DFT results

r-BN (R3m), sheet, 2 layers
functional: r2SCAN+rVV10
cleavage energy Ecl: 0.39 J m⁻²

Cd2ZnS3 (P3m1, no. 156), P-on-S substitution (PS) (site 6 of 6), doped with 16.7% phosphorus
functional: rev-vdW-DF2
remark: doubtful
net magnetic moment of the simulation cell (spin only): 0.171 μ_B
largest atomic spin magnetic moment: 0.065 μ_B

(0001) hexagonal germanium(IV) oxide surface, film thickness 7.6 Å
functional: HSE06@PBE
computed energy gap: 4.54 eV
measured: bulk GeO2 (hexagonal, quartz type, P3121): band gap 6.6 eV

Ba4Zr3SnO12 (P4/mmm, no. 123), neutral missing O atom (VO) (site 2 of 5), 40-site supercell, all Δμ = 0 relative to the elemental phases
functional: r2SCAN+rVV10
remark: doubtful: it includes the strain energy of another functional's geometry
formation energy E_f: 7.13 eV

TaWSe4 (Cm), sheet, 1 layer
functional: PBE+D3(BJ)
cleavage energy Ecl: 0.62 J m⁻²

TiMoN (Imma, no. 74)
functional: optB88-vdW
density of states within about 0.2 eV of the Fermi energy: 0.613 states/eV per atom

PbSiGe2 (P-4m2, no. 115)
functional: PBEsol
density of states within about 0.4 eV of the Fermi energy: 0.129 states/eV per atom

(1 0 0) CaBe2Ge2 surface (P4/nmm, no. 129), film thickness 7.9 Å
functional: LDA
computed energy gap: 0.00 eV